When Pt<sub>5</sub>NiAg<sub>4</sub> intermetallic (space group P4/mmm) (using the Pt<sub>5</sub>NiZn<sub>4</sub> cell parameters) is calculated with BEEF-vdW (remark: doubtful), the spin polarisation near the Fermi level is -22.20 %.

We ran r²SCAN on Cs<sub>2</sub>KVBr<sub>6</sub> (cesium potassium vanadium bromide) (space group Fm-3m) (using the Cs<sub>2</sub>KVCl<sub>6</sub> cell parameters) and found that its spin polarisation near the Fermi level is 100 % and its largest spin moment on one atom is 1.919 μB.

We ran r²SCAN on Ni<sub>4</sub>Au<sub>2</sub>Ag<sub>3</sub> intermetallic (space group C2/m) (using the Pd<sub>4</sub>Au<sub>2</sub>Ag<sub>3</sub> cell parameters) and found that its spin polarisation near the Fermi level is -60.21 % and its largest spin moment on one atom is 0.810 μB.

We ran r²SCAN on Y<sub>2</sub>TiPd<sub>6</sub> intermetallic (space group P6/mmm) and found that its spin polarisation near the Fermi level is 18.00 %.

We ran r²SCAN on barium cuprate (space group P4/nmm) and found that its spin polarisation near the Fermi level is -85.30 %.

We ran r²SCAN on cupric chromate (space group Cmcm) (under uniaxial strain of +1.6% in the [100] direction, other dimensions fixed) and found that its spin polarisation near the Fermi level is -94.43 %, its largest spin moment on one atom is 0.653 μB, its energy relative to the unstrained cell is 1.407 meV/atom and its uniaxial stress, positive in tension is 2.865 GPa.

When TiNi<sub>7</sub> intermetallic (space group P-6m2) is calculated with AM05, the spin polarisation near the Fermi level is -34.71 % and the largest spin moment on one atom is 0.259 μB.

When NbMnGa intermetallic (space group P6<sub>3</sub>/mmc) is calculated with DFT-LDA (remark: doubtful), the spin polarisation near the Fermi level is -36.56 %.

We ran TM on CaRh<sub>2</sub>O<sub>6</sub> (calcium rhodium oxide) (space group P-31m) (using the SrRh<sub>2</sub>O<sub>6</sub> cell parameters) and found that its spin polarisation near the Fermi level is -90.48 % and its largest spin moment on one atom is 0.940 μB.

We ran TPSS on BiVF<sub>6</sub> (bismuth vanadium fluoride) (space group Fm-3m) and found that its spin polarisation near the Fermi level is 100 % and its largest spin moment on one atom is 1.835 μB.

When OsPd8 (space group I4/mmm) is calculated with r²SCAN, the spin polarisation near the Fermi level is -0.86 %, the shear modulus (Hill average) is 66.78 GPa, the Young's modulus (Hill average) is 180.0 GPa, the elastic constant C11 is 301.4 GPa, the elastic constant C12 is 116.5 GPa and the elastic constant C13 is 171.6 GPa.

When In<sub>3</sub>TiSn<sub>2</sub>O<sub>6</sub> (indium titanium tin oxide) (space group C2/c) is calculated with GGA-PBEsol (remark: doubtful), the spin polarisation near the Fermi level is 2.34 % and the largest spin moment on one atom is 0.315 μB.

When LaCr<sub>2</sub>Si<sub>2</sub> (lanthanum chromium silicide) (space group I4/mmm) is calculated with HSE (remark: not the ground state; doubtful), the spin polarisation near the Fermi level is -24.27 %.

When Cl12 Mo1 Rb2 W1 (space group R-3m) is calculated with GGA-PBEsol, the spin polarisation near the Fermi level is 66.58 % and the largest spin moment on one atom is 1.088 μB.

We ran GGA-PBEsol on La<sub>2</sub>Er<sub>2</sub>In<sub>2</sub>O (lanthanum erbium indium oxide) (space group I4/mmm) and found that its spin polarisation near the Fermi level is -65.84 % and its largest spin moment on one atom is 2.498 μB.

We ran optB88-vdW on CuAgIrBr<sub>6</sub> (copper silver iridium bromide) (space group R3) (remark: doubtful: the smearing may have much effect on the result) and found that its spin polarisation near the Fermi level is -36.26 % and its largest spin moment on one atom is 0.300 μB.